Calculated properties

| Formula | Symmetry | Functional | Formation energy per atom [eV/atom] |
|---|---|---|---|
| UB | Cmcm, no. 63 | r2SCAN | -0.40 |
| half-Heusler LiAlSi | - | r2SCAN | -0.26 |
| CoZn | Pm-3m | PBE | 0.05 |
| CoZr4N4 | Cmcm, no. 63 | r2SCAN | -1.62 |